DFT results

DFT (r2SCAN) predicts that I trapped at a vacancy of C in TaC (space group Fm-3m) (I next to 6 Ta and 12 C) has a Bader charge on I of -0.57 e and a V_Bader(I) of 19.4 Å³.

r2SCAN+rVV10 predicts that CHF3 adsorbed on Ge(100)-(2×1), with one OH and one H on each dimer, and every OH on the same side of the row (coverage 0.78 per nm², intact) has a length of the shortest O-H···F H-bond, measured from the surface H atom to the acceptor of 2.09 Å, a largest Δr(C–F) upon adsorption of 0.011 Å and a largest Δr(C–H) upon adsorption of -0.004 Å.

r2SCAN with a full core hole gives an O atom (neighbours Zn at 2.01 Å (which has 4 O), Zn at 2.02 Å (4 O), In at 2.17 Å (5 O), In at 2.36 Å (5 O); 2.58 Å from the defect) at an O vacancy (charge +2; the missing O was bonded to 2 In and 2 Zn; nearest metals In at 2.4 Å, In at 2.5 Å, Zn at 2.5 Å, Zn at 2.9 Å and Zn at 2.9 Å) in amorphous In-Zn mixed oxide with a molar In-to-Zn ratio of 1:3 (remark: such values missed their lab check; a learned potential made the glass) a chemical shift of the O K absorption edge onset vs. the same atom with the defect absent of -0.27 eV and a ΔE_centroid (O K-edge XAS, relative to the same atom without the defect) of -0.24 eV.

LAK on r2SCAN geometries gives an O atom (bonded to 3 In and 1 Ga; 3.50 Å from the defect) at an O vacancy (charge +2; the missing O was bonded to 2 In and 1 Ga; nearest metals Ga at 2.3 Å, In at 2.5 Å, In at 2.5 Å, Ga at 2.6 Å and In at 2.9 Å) in amorphous In-Ga mixed oxide with a molar In-to-Ga ratio of 3:1 (remark: such values missed their lab check; a learned potential made the glass) a NQCC C_Q for ¹⁷O of 4.74 MHz.

r2SCAN on HSE06 geometries predicts that a substitutional Cu impurity at the Si site in 3C-SiC (space group F-43m) (3C polytype, charge +1, spin 1, about C3v symmetry, nucleus: C with 3 Si at 1.87 to 1.89 Å and 1 Cu at 2.00 Å, 2.0 Å from the atom with the most spin, mean of 3 alike) has a spin-up minus spin-down electron count in the atom's Voronoi cell of 0.343 electrons.

DFT (PBEsol) predicts that Sn_3 on F-terminated TiN(111), F filling every site of the next N layer (lowest-energy isomer identified, without surface reaction) (remark: the same calculation in r2SCAN+rVV10 missed its lab check; rests on an intact structure that is metastable against reacting with the surface; an idealized termination) has a per-atom dissociation energy of the supported cluster into isolated adatoms of 1.79 eV and a binding energy of one atom to the rest of the adsorbed cluster, relative to an isolated adatom (positive if bound) of 3.02 eV.

DFT (r2SCAN) predicts that an O atom (bonded to 3 Ga; 2.43 Å from the defect) at interstitial H (charge -1; as H on metal; nearest metals Ga at 1.6 Å, Ga at 2.3 Å, Ga at 2.4 Å, Ga at 2.8 Å and Ga at 3.0 Å) in amorphous In-Ga oxide (In:Ga = 1:5) (remark: not checked against measurements; a learned potential made the glass; usually not the lowest form at this charge; without the cell's charged background, about 0.2 eV higher per unit of positive charge; with the core hole its sign may differ) has an O 1s binding energy shift without final-state effects, relative to the O average in the defect-free film of -0.11 eV and an initial-state ΔBE(O 1s) vs. the same atom without the defect of -0.03 eV.

LAK on r2SCAN geometries gives InSb (space group F-43m) doped with 4.5×10²⁰ cm⁻³ Se occupying 3.12% of the Sb sublattice (periodic dopant array, charge state q = 0, cell fixed to the undoped r2SCAN+rVV10 lattice, no SOC) (remark: not checked against measurements) a free-electron count per dopant of 1.

r2SCAN+rVV10//rev-vdW-DF2 gives the dissociation of adsorbed CH3CH2OH into adsorbed CH2CH2OH and H on the Rh(111) surface precovered with 1.9 MeCp ligands per nm² (1.57 nm² of surface per periodic cell) (remark: the same calculation in rev-vdW-DF2 missed its lab check on clean surfaces' barriers; any barrier to entering the layer is left out; the slab's lower magnetic state isn't used) an apparent activation energy relative to the gas-phase reactant of -0.11 eV.

hybrid DFT (HSE06) gives a substitutional B impurity at the Si site next to a substitutional Al impurity at the Si site in Si2N2O (space group Cmc21) (charge -1, spin 1/2, about C1 symmetry, nucleus: Al with 1 O at 1.71 Å and 3 N at 1.80 to 1.90 Å, part of the defect, 1.9 Å from the atom with the most spin) a spin-up minus spin-down electron count in the atom's Voronoi cell of 0.000 electrons, a local s-channel spin population (PAW-sphere projection) of -0.003 electrons, a p contribution to the site's PAW-sphere spin magnetisation of -0.005 electrons and a d contribution to the site's PAW-sphere spin magnetisation of 0.002 electrons.

PBEsol ΔSCF on r2SCAN+rVV10 geometries gives a C atom (bonded to H and 2 C, and to W of the surface; one of 4 alike) of intact adsorbed MgCp2 on W(110) (clean surface) (θ = 0.88 nm⁻²) (remark: its lab check passed, but had no case like this; partly dissociated, with a bond stretched by over 18%) a C 1s binding energy (referenced to the Fermi level, calibrated to one measured line) of 283.93 eV.

LAK on r2SCAN geometries predicts that SiC (polytype 4H, P63mc) with 7.6×10²⁰ cm⁻³ of Mn impurities at 1.56% occupancy of the Si sublattice (ordered neutral k-site dopants, 4 C neighbors, undoped-host lattice (r2SCAN), site sym. 3m, w/o SOC) (remark: not checked against measurements; another form is close in energy, and other methods may prefer it) has a calculated lowest majority-spin in-gap impurity band centre, E − E_VBM of 1.34 eV, a calculated bottom of the lowest majority-spin impurity band in the gap, above the valence band edge of 1.17 eV, a calculated top of the lowest impurity band in the majority-spin channel in the band gap, measured from the valence band maximum of 1.47 eV, a degree of filling of the lowest majority-spin impurity band in the forbidden gap of 50 %, a share on Mn of the lowest majority-spin impurity band in the gap of 47 % and a Mn-neighbor share of the lowest majority-spin in-gap impurity band of 26 %.

DFT (PBEsol) predicts that randomly placed Cl atoms on Zr sites in Al3Zr (space group I4/mmm) (D023 structure, 5.8 per 100 lattice sites, or 23% of the Zr sites) (remark: many defects may have changed form on relaxing) has a root-mean-square displacement of atoms from their ideal lattice positions of 0.29 Å and a maximum principal strain relative to the perfect crystal at equal volume, in any cell, ±2 percentage points of 2.3 %.

rev-vdW-DF2//r2SCAN+rVV10 predicts that the reaction Al(PMe3)2* + 3 F* → Al vacancy + AlF3(PMe3)2(g) at a top Al atom (originally bonded to 5 F) on α-AlF3(11-20) (1.39 nm² cell) (remark: not checked against measurements; a state may be metastable) has an etch product desorption energy of 2.89 eV.

r2SCAN+rVV10 gives the band of the C-H stretch of CH2 bonded to C and two Mo (the lower in wavenumber of 2 such; one mode per cell) at the reacting site after the step Et* → CH2=CH2* + H* (earlier: Et is adsorbed alone) on Mo(110) (clean) (cell covering 1.1 square nanometres) (remark: not checked against measurements; the product may have lower forms) an I_IR per cell (E ⊥ surface) of 0.1 km/mol.

DFT (r2SCAN) gives Au on Zr's site in monoclinic ZrO2 (space group P21/c) (net spin 1 μB at charge -4 and 0 μB at charge -5) (remark: it has rearranged away from the named sites; one charge is never the lowest (negative U); an unsure charge correction; the host also self-traps holes; such energies were too low in their lab check) a photon energy of vertical emission on hole capture at charge -5, if radiative of 2.12 eV.